Computed values

Calculations on a (110)-oriented surface of tetragonal ZnBeO<sub>2</sub> (I-42d) (6.1 Å thin film) with PBE yield an average distance from each atom to its closest neighbor of 1.671 Å, a film thickness measured between the outermost atomic centers of 4.880 Å and a minimum nearest-neighbour distance of 1.536 Å.